DFT results

compound; case; theory; remark; segregation energy at the most stable site, relative to a substitutional site in bulk CoSi2 (negative = favorable segregation) [eV]
Ru at a Si site of the [001] Σ5 (310) symmetric tilt grain boundary in C1 (CaF2-type) CoSi2; A = 0.89 nm² per solute; GGA-PBEsol; "not checked against measurements; the solute relaxes over 1 Å off that site"; -1.19